Computed values

We ran MACE-MPA-0 (machine-learned potential) on Mg2AsI (R3m) (remark: without LO-TO splitting) and found that its top zone-centre optical mode is 328 cm^-1.
When TiNbN2 (P4/mmm) (cell parameters taken from ZrNbN2) is calculated with GGA-PBEsol, the DOS within ~0.2 eV of E_F is 0.544 states/eV per atom.